At the PBEsol level, a (0001)-oriented surface of delta-Pd2Al3 (20.9-Å-thick slab) (remark: doubtful: it includes the strain energy of another functional's geometry) shows a surface energy of 1.58 J/m2. According to PBEsol, GdAlO3 [C2/m] has a mean nearest-neighbour (NN) distance of gadolinium for a coordination number of 6 of 2.330 Å. According to RPBE+D3, a (10-10)-oriented surface of WZ InP (14.2-Å-thick slab) (remark: doubtful: it includes the strain energy of another functional's geometry) has a surface energy of 0.66 J/m2. Measurements on InP (F-43m) find a surface energy of 0.86 J/m² ((110) face, fracture surface energy). At the PET-MAD-S 1.6 (machine-learned potential) level, a (010)-oriented surface of monoclinic Y2ScInN4 [Cm] (8.4-Å-thick slab) shows a surface energy of 2.35 J/m2. According to LAK, In substituting for Tl in LiPd2Tl [I4/mmm] (1 in 8) has a mean density of states in a window of roughly ±0.4 eV centred on E_F of 0.264 states/eV per atom. At the PBE level, the (100) surface of rutile VO2 [P42/mnm] (4.5 Å film) (remark: doubtful: it includes the strain energy of another functional's geometry) shows a surface energy of 0.82 J/m2. At the r2SCAN+SOC level, a neutral Rh-on-Pd antisite in RhPd2 [P-3m1] (27-atom cell) shows a mean density of states in a window of roughly ±0.4 eV centred on E_F of 1.627 states/eV per atom. According to PBEsol, the (010) surface of Li2CuO2 [Immm] (5.5 Å film) has an average nearest-neighbour interatomic distance of 1.904 Å, a film thickness (nucleus to nucleus) of 3.814 Å and a shortest nearest-neighbor distance of 1.874 Å.